Computed values

At the PBEsol on HSE06 geometries level, Cl substituting for C next to B substituting for C in 4H-SiC (4H polytype, charge +1, spin 1/2, on the hexagonal site of C and the quasi-cubic site of C, about Cs symmetry, nucleus: Si with 4 C at 1.88 to 1.91 Å and 1 Si at 2.61 Å, 2.61 Å from the atom with the most spin) shows a Voronoi atomic spin population ρ of 0.050 electrons.

According to DD-PBE0 on HSE06 geometries, vanadium at an interstitial site next to a substitutional Au atom in Si-I (charge -1, spin 3/2, about C3v symmetry, nucleus: Si with 4 Si at 2.35 to 2.36 Å, 6.09 Å from the atom with the most spin, mean of 6 alike) (remark: sensitive to the k-mesh) has a Voronoi atomic spin population ρ of -0.006 electrons.

At the DD-PBE0 on HSE06 geometries level, Y substituting for Zr next to Ti substituting for Zr in monoclinic ZrO$_2$ (space group P2$_1$/c, no. 14) (charge 0, spin 1/2, about C1 symmetry, nucleus: Y with 7 O at 2.16 to 2.47 Å, part of the defect, 4.61 Å from the atom with the most spin) (remark: a lower, rearranged state exists) shows a Voronoi atomic spin population ρ of 0.004 electrons.

According to HSE06, La on Hf's site next to Ta on Hf's site in HfO2 (space group Pca21) (charge +1, spin 1/2, about C1 symmetry, nucleus: Hf with 7 O at 2.03 to 2.28 Å, 4.0 Å from the atom with the most spin) (remark: a lower, rearranged state exists; the electron may be partly the host's own) has a Voronoi atomic spin population ρ of 0.007 electrons, an integrated p spin density inside the atomic PAW sphere of 0.002 electrons and a d-orbital spin population in the atom's PAW sphere of 0.003 electrons.

According to PBEsol on HSE06 geometries, P on Si's site next to Ti on Si's site in β-Si3N4 (space group P63/m) (charge 0, spin 1/2, about C1 symmetry, nucleus: Si with 4 N at 1.73 to 1.74 Å, 4.59 Å from the atom with the most spin) has a Voronoi atomic spin population ρ of 0.007 electrons.

At the PBEsol on HSE06 geometries level, Si substituting for Hf next to Mg substituting for Hf in ordered Hf$_{0.5}$Zr$_{0.5}$O$_2$ (space group Pc, no. 7) (polar orthorhombic phase, Hf and Zr in alternate (001) planes, charge -1, spin 1/2, about C1 symmetry, nucleus: Si with 4 O at 1.60 to 1.69 Å and 1 Zr at 2.94 Å, part of the defect, 3.24 Å from the atom with the most spin) (remark: this charge is never the stable one) shows a Voronoi atomic spin population ρ of 0.000 electrons.

At the HSE06 level, S substituting for O next to C substituting for Si in quartz (SiO$_2$) (space group P3$_2$21, no. 154) (charge -1, spin 1/2, about C1 symmetry, nucleus: Si with 4 O at 1.61 to 1.63 Å, 2.62 Å from the atom with the most spin) (remark: a lower, rearranged state exists) shows a Voronoi atomic spin population ρ of 0.005 electrons, a N$_s$↑ − N$_s$↓ in the atom's PAW sphere of 0.001 electrons, an integrated p spin density inside the atomic PAW sphere of 0.002 electrons and a d-orbital spin population in the atom's PAW sphere of 0.002 electrons.

According to r2SCAN on HSE06 geometries, Fe substituting for Ga next to As substituting for N in wurtzite GaN (space group P6$_3$mc, no. 186) (charge -1, spin 2, about C1 symmetry, nucleus: Fe with 3 N at 1.98 to 2.08 Å and 1 As at 2.31 Å, part of the defect and with the most spin) has a Voronoi atomic spin population ρ of 3.414 electrons.

At the DD-PBE0 on HSE06 geometries level, Sb substituting for Sn next to Al substituting for Sn in rutile SnO$_2$ (space group P4$_2$/mnm, no. 136) (charge +1, spin 1/2, about C1 symmetry, nucleus: Sn with 6 O at 2.03 to 2.22 Å, 2.22 Å from the atom with the most spin, the lower in isotropic coupling's size of 2 such) shows a Voronoi atomic spin population ρ of -0.006 electrons.

At the r2SCAN on HSE06 geometries level, a missing O atom next to Zr substituting for La in hexagonal La$_2$O$_3$ (space group P-3m1, no. 164) (charge +2, spin 1/2, on the O site with 4 La at a mean 2.39 Å, about C3v symmetry, nucleus: Zr with 6 O at 2.14 to 2.18 Å, part of the defect, 4.04 Å from the atom with the most spin) shows a Voronoi atomic spin population ρ of 0.056 electrons.

At the r2SCAN on HSE06 geometries level, Pd substituting for Ge in rutile GeO$_2$ (space group P4$_2$/mnm, no. 136) (charge -1, spin 1/2, about C2h symmetry, nucleus: Pd with 6 O at 1.97 to 2.08 Å, part of the defect and with the most spin) shows a Voronoi atomic spin population ρ of 0.655 electrons.